Crystal & Space group & Case & Functional & Result \\
\hline
Si & Fd-3m & recoiling Si atom, bonded to 4 Si, 144-atom cell at 0 K, kicked along [0.33 0.32 1], 30° from pointing at a bonded neighbour, on a line that passes 1.2 Å from the Si atom 2.0 Å ahead & r2SCAN molecular dynamics & maximum displacement of the primary knock-on atom after a recoil of 22.6 eV 4.87 Å; maximum displacement of the primary knock-on atom after a recoil of 24.8 eV 5.89 Å \\
aluminium nitride (AlN) & No. 186 & lattice N atom given an initial recoil energy, wurtzite structure, bonded to 4 Al, 192-atom cell at 0 K, kicked about 3° off [10-10], 59° from pointing at a bonded neighbour, on a line that passes 0.5 Å from the Al atom 3.6 Å ahead & r2SCAN molecular dynamics & maximum displacement of the primary knock-on atom after a recoil of 11.9 eV 1.71 Å; maximum displacement of the primary knock-on atom after a recoil of 14.3 eV 2.28 Å; maximum displacement of the primary knock-on atom after a recoil of 15.7 eV 3.16 Å; maximum displacement of the primary knock-on atom after a recoil of 17.2 eV 3.55 Å \\
SiGe & No. 216 & lattice Si atom given an initial recoil energy, bonded to 4 Ge, 144-atom cell at 0 K, kicked along [0.34 0.92 -1], 49° from pointing at a bonded neighbour, on a line that passes 1.0 Å from the Si atom 3.8 Å ahead & r2SCAN molecular dynamics & maximum displacement of the primary knock-on atom after a recoil of 6.91 eV 2.46 Å; maximum displacement of the primary knock-on atom after a recoil of 8.29 eV 2.86 Å; maximum displacement of the primary knock-on atom after a recoil of 9.95 eV 3.44 Å; maximum displacement of the primary knock-on atom after a recoil of 10.9 eV 4.99 Å; maximum displacement of the primary knock-on atom after a recoil of 11.9 eV 5.09 Å \\
carborundum (SiC) & No. 216 & lattice C atom given an initial recoil energy, bonded to 4 Si, 184-atom cell at 0 K, kicked along [0.75 0.4 1], 54° from pointing at a bonded neighbour, on a line that passes 1.0 Å from the C atom 2.9 Å ahead & r2SCAN molecular dynamics & maximum displacement of the primary knock-on atom after a recoil of 11.9 eV 1.61 Å; maximum displacement of the primary knock-on atom after a recoil of 14.3 eV 1.97 Å; maximum displacement of the primary knock-on atom after a recoil of 17.2 eV 2.88 Å; maximum displacement of the primary knock-on atom after a recoil of 20.6 eV 3.49 Å; maximum displacement of the primary knock-on atom after a recoil of 24.8 eV 4.49 Å; maximum displacement of the primary knock-on atom after a recoil of 27.1 eV 5.86 Å \\
germanium (Ge) & No. 227 & lattice Ge atom given an initial recoil energy, bonded to 4 Ge, 144-atom cell at 0 K, kicked about 3° off [110], 37° from pointing at a bonded neighbour, on a line that passes 0.2 Å from the Ge atom 4.0 Å ahead & r2SCAN molecular dynamics & maximum displacement of the primary knock-on atom after a recoil of 6.91 eV 2.08 Å; maximum displacement of the primary knock-on atom after a recoil of 8.29 eV 2.47 Å; maximum displacement of the primary knock-on atom after a recoil of 9.95 eV 2.88 Å; maximum displacement of the primary knock-on atom after a recoil of 11.9 eV 3.34 Å; maximum displacement of the primary knock-on atom after a recoil of 14.3 eV 5.40 Å; maximum displacement of the primary knock-on atom after a recoil of 17.2 eV 5.30 Å \\
Si3N4 & - & recoiling N atom, β-Si3N4 structure, off the threefold axes, bonded to 3 Si, 182-atom cell at 0 K, kicked about 3° off [0001], 34° from pointing at a bonded neighbour, on a line that passes 0.1 Å from the N atom 2.9 Å ahead & r2SCAN molecular dynamics & maximum displacement of the primary knock-on atom after a recoil of 11.9 eV 1.14 Å; maximum displacement of the primary knock-on atom after a recoil of 14.3 eV 1.36 Å; maximum displacement of the primary knock-on atom after a recoil of 17.2 eV 1.64 Å; maximum displacement of the primary knock-on atom after a recoil of 18.8 eV 1.80 Å; maximum displacement of the primary knock-on atom after a recoil of 20.6 eV 1.97 Å; maximum displacement of the primary knock-on atom after a recoil of 24.8 eV 2.33 Å \\
magnesium monoxide (MgO) & No. 225 & lattice O atom given an initial recoil energy, bonded to 6 Mg, 184-atom cell at 0 K, kicked about 3° off [100], 3° from pointing at a bonded neighbour, on a line that passes 0.1 Å from the Mg atom 2.1 Å ahead & r2SCAN molecular dynamics & maximum displacement of the primary knock-on atom after a recoil of 88.7 eV 1.44 Å; maximum displacement of the primary knock-on atom after a recoil of 97.2 eV 1.47 Å; maximum displacement of the primary knock-on atom after a recoil of 106 eV 1.51 Å \\